tetragonal Ca4Sb2O(001) on a rhombohedral ZnCO3(10-14) substrate
functional: r2SCAN+rVV10
ideal work of separation (W_sep): 0.83 J/m²
minimum distance across the interface d_min: 2.32 Å
interface dipole Δ: -0.98 eV

cubic LaN(100) on a monoclinic SrSiO3(100) substrate
functional: r2SCAN+rVV10
ideal work of separation (W_sep): 0.61 J/m²
minimum distance across the interface d_min: 2.59 Å
interface dipole Δ: 0.88 eV

cubic NbFeSb(110) on a tetragonal Dy2O2Te(103) substrate
functional: r2SCAN+rVV10
ideal work of separation (W_sep): 1.33 J/m²
minimum distance across the interface d_min: 2.08 Å
interface dipole Δ: 0.73 eV

tetragonal Zr2Ni(110) on an orthorhombic RuP2(010) substrate
functional: r2SCAN+rVV10
remark: this method failed a lab check: work of separation
ideal work of separation (W_sep): 3.71 J/m²

cubic Co(100) on a cubic Pd(100) substrate
functional: r2SCAN+rVV10
ideal work of separation (W_sep): 4.32 J/m²
minimum distance across the interface d_min: 2.45 Å
contact potential: -0.69 eV

tetragonal Ga2Te5(101) on a trigonal MgAl2C2(10-11) substrate
functional: r2SCAN+rVV10
ideal work of separation (W_sep): 0.74 J/m²
minimum distance across the interface d_min: 2.19 Å
interface dipole Δ: 1.98 eV

P42/mnm TaO2(100) on Pm-3n Nb3Au(111)
functional: r2SCAN+rVV10
ideal work of separation (W_sep): 2.38 J/m²
minimum distance across the interface d_min: 2.00 Å
contact potential: 0.75 eV

rhombohedral MoS2(0001) on a cubic SiGe(110) substrate
functional: r2SCAN+rVV10
ideal work of separation (W_sep): 0.29 J/m²
minimum distance across the interface d_min: 3.28 Å
interface dipole Δ: 0.15 eV

monoclinic Ga2Se3(010) on a cubic BP(110) substrate
functional: r2SCAN+rVV10
ideal work of separation (W_sep): 0.85 J/m²
minimum distance across the interface d_min: 2.05 Å
interface dipole Δ: -1.05 eV

cubic Nb(110) on a monoclinic HfS3(001) substrate
functional: r2SCAN+rVV10
remark: this method failed a lab check: work of separation
ideal work of separation (W_sep): 3.45 J/m²

tetragonal Na2HgO2(001) on a tetragonal MgTa2O6(100) substrate
functional: r2SCAN+rVV10
ideal work of separation (W_sep): 0.31 J/m²
minimum distance across the interface d_min: 2.53 Å
interface dipole Δ: -1.25 eV

C2/m Ni3Sn4(20-1) on Fm-3m Li3Sb(111)
functional: r2SCAN+rVV10
remark: this method failed a lab check: work of separation
ideal work of separation (W_sep): 1.07 J/m²